DFT results

ZrGa2-type TiAl2, In-on-Ti substitution, 1 out of 12 / PBEsol / average DOS within approximately ±0.4 eV of the Fermi level: 0.516 states/eV per atom
HfFe4Pt (space group F-43m) / r2SCAN / average DOS within approximately ±0.4 eV of the Fermi level: 0.699 states/eV per atom / spin polarization around the Fermi energy: -52.27 % / maximum local spin moment: 2.567 μB
YNi2Al3 (space group P6/mmm) / r2SCAN+rVV10 / average DOS within approximately ±0.4 eV of the Fermi level: 0.429 states/eV per atom
ordered VTa0.5Nb0.5O4 (space group Cmm2), neutral O vacancy (site 1 of 4), cell size N_atoms = 24 / r2SCAN / average DOS within approximately ±0.4 eV of the Fermi level: 0.232 states/eV per atom / spin polarization around the Fermi energy: 95.71 % / M_tot per cell: 10 μB / maximum local spin moment: 2.140 μB
BaMgZn2 (space group R-3m), Ag-on-Mg substitution, dopant: Ag, 12.5% / r2SCAN+SOC / average DOS within approximately ±0.4 eV of the Fermi level: 0.655 states/eV per atom
LaZnAl (space group Imm2), neutral Zn-on-La antisite (site 1 of 2), 24-atom cell / LDA (remark: doubtful: the average over energy may be far from the value at the Fermi level itself, and can even change the other way) / average DOS within approximately ±0.4 eV of the Fermi level: 0.554 states/eV per atom
ZrTi2SnSe8 (space group C2/m), neutral antisite Sn on the Ti sublattice, cell size N_atoms = 36 / r2SCAN+rVV10 / average DOS within approximately ±0.4 eV of the Fermi level: 0.213 states/eV per atom
Ba3AlO (space group Pm-3m) / r2SCAN+rVV10 / average DOS within approximately ±0.4 eV of the Fermi level: 0.774 states/eV per atom
Ru3IrNiAl5 (space group P4mm) / HSE06 / average DOS within approximately ±0.4 eV of the Fermi level: 0.300 states/eV per atom
SiGe (space group R3), neutral Ge vacancy (next to 2 Ge and 2 Si), 32-atom cell / PBEsol / average DOS within approximately ±0.4 eV of the Fermi level: 0.210 states/eV per atom
Ba3RuCu2O9 (space group P-3m1), neutral O vacancy (next to 2 Cu), cell size N_atoms = 30 / HSE06 / average DOS within approximately ±0.4 eV of the Fermi level: 0.086 states/eV per atom / spin polarization around the Fermi energy: 40.97 % / M_tot per cell: 5.979 μB / maximum local spin moment: 1.170 μB
Sc4RuPd2Zn (space group C2/m) / SG4 / average DOS within approximately ±0.4 eV of the Fermi level: 0.604 states/eV per atom
Mo7CrN8 (space group P3m1) / TM / average DOS within approximately ±0.4 eV of the Fermi level: 0.410 states/eV per atom
L12 VCo3, Ru-on-vanadium substitution, 1 out of 8 / PBEsol / average DOS within approximately ±0.4 eV of the Fermi level: 1.096 states/eV per atom
TaWSi (space group Pnma), Mo substituting for Ta, 1 in 8 / MS0 / average DOS within approximately ±0.4 eV of the Fermi level: 0.584 states/eV per atom
Cr3Ni (space group Pm-3n), Pt substituting for Ni, 1 in 8 / r2SCAN+rVV10 / average DOS within approximately ±0.4 eV of the Fermi level: 1.309 states/eV per atom
Mn4FeNi15 (space group P4/mmm), Co-on-Ni substitution (site 4 of 6), dopant: Co, 3.33% / BEEF-vdW / average DOS within approximately ±0.4 eV of the Fermi level: 0.969 states/eV per atom / spin polarization around the Fermi energy: -1.97 % / maximum local spin moment: 3.233 μB
Hf2FeIr2CuGa2 (space group P-4m2) / rVV10 / average DOS within approximately ±0.4 eV of the Fermi level: 0.472 states/eV per atom / spin polarization around the Fermi energy: 21.87 % / maximum local spin moment: 0.393 μB
Au4In2SnSb (space group I4/mmm) / HSE06 / average DOS within approximately ±0.4 eV of the Fermi level: 0.354 states/eV per atom
A15 V3Pt / PBEsol / average DOS within approximately ±0.4 eV of the Fermi level: 1.226 states/eV per atom
RhCo6 (space group I4/mmm) / MS0 / average DOS within approximately ±0.4 eV of the Fermi level: 0.780 states/eV per atom / spin polarization around the Fermi energy: -38.02 % / maximum local spin moment: 1.896 μB
Hf2ZrNi4Si4 (space group C2/m), neutral Si interstitial, 33-atom cell / HSE06 / average DOS within approximately ±0.4 eV of the Fermi level: 0.273 states/eV per atom
Ti6Ir7Al16 (space group Fm-3m) / LAK / average DOS within approximately ±0.4 eV of the Fermi level: 0.514 states/eV per atom
BaNb7O9 (space group P4/mmm), Na-on-Nb substitution (site 1 of 3), 1 out of 14 / PBEsol / average DOS within approximately ±0.4 eV of the Fermi level: 0.234 states/eV per atom
dititanium carbide (space group I41/amd) / LDA / average DOS within approximately ±0.4 eV of the Fermi level: 0.550 states/eV per atom
Y2Ir3Rh (space group R-3m), neutral Ir vacancy, cell size N_atoms = 24 / rMS-RPBEl / average DOS within approximately ±0.4 eV of the Fermi level: 0.712 states/eV per atom
MgHf3N4 (space group Pm-3m), neutral Mg vacancy, cell size N_atoms = 32 / rev-vdW-DF2 (remark: doubtful) / average DOS within approximately ±0.4 eV of the Fermi level: 0.127 states/eV per atom
Sr2Pt4AlGe3 (space group P-4m2) / LDA / average DOS within approximately ±0.4 eV of the Fermi level: 0.537 states/eV per atom
Mg2ScZn (space group P4mm), Al-on-Zn substitution, 1 out of 8 / HSE06 / average DOS within approximately ±0.4 eV of the Fermi level: 0.480 states/eV per atom
Pd4Mg3Al (space group Im-3m) / PBEsol / average DOS within approximately ±0.4 eV of the Fermi level: 0.390 states/eV per atom / highest Gamma-point phonon wavenumber of the calculated cell: 314.3 cm⁻¹ / enthalpy of mixing ΔH_mix from the Pm-3m end members PdAl and PdMg: -14.43 meV atom⁻¹
AgInSn (space group P2/m), neutral antisite In on the Sn sublattice, cell size N_atoms = 24 / r2SCAN+rVV10 / average DOS within approximately ±0.4 eV of the Fermi level: 0.339 states/eV per atom
BaMg2Si2 (space group I4/mmm), K substituting for Ba, 1 in 5 / r2SCAN / average DOS within approximately ±0.4 eV of the Fermi level: 0.197 states/eV per atom